WCr (space group P4/nmm), (001) surface, 12.0 Å film; HSE; theoretical energy gap 0.0 eV
tetragonal La1 Pt2 Sc1 Zn1 (space group I-4m2, no. 119); GGA-PBEsol; theoretical energy gap 0.0 eV
triclinic Al2 As1 Ga4 P5 (space group P1, no. 1); DSH; theoretical energy gap 2.3 eV
(110)-oriented tetragonal Co2 Ni2 Pt1 surface (space group I4/mmm, no. 139), 7.3 Å thin film; r²SCAN; theoretical energy gap 0.0 eV
LaSbO4 (space group C2/c), (001) surface, 8.2 Å film; HISS; theoretical energy gap 4.6 eV
tetragonal Cs1 Hg1 Li1 Se2 (space group I-4m2, no. 119); HSE12s; theoretical energy gap 1.9 eV
(100)-oriented monoclinic Ba2 In1 Mg6 surface (space group C2/m, no. 12), 5.3 Å thin film; HSE; theoretical energy gap 0.0 eV
hexagonal Cu4 In1 Mn1 (space group P63mc, no. 186); HSE12; theoretical energy gap 0.0 eV
(0001)-oriented rhombohedral Ti1 W3 surface (space group R-3m, no. 166), 3.7 Å thin film; GGA-PBEsol; theoretical energy gap 0.0 eV
tetragonal Cu2 Lu1 Si2 (space group I4/mmm, no. 139); r2SCAN-L; theoretical energy gap 0.0 eV [experiment: band gap = 0 eV (a metal, no gap)]
cubic Ag1 Ga1 In1 La1 (space group F-43m, no. 216); HSE12+SOC; theoretical energy gap 0.0 eV
(001)-oriented monoclinic F8 Ni2 Pt1 surface (space group C2/m, no. 12), 4.2 Å thin film; HSE (remark: not the ground state); theoretical energy gap 4.1 eV